First-principles data

2H-SiC in P63mc, (10-10) surface, 13.4 Å film, hydrogen-capped / PBE / surface energy relative to the bulk and H2 molecules -0.059 J/m²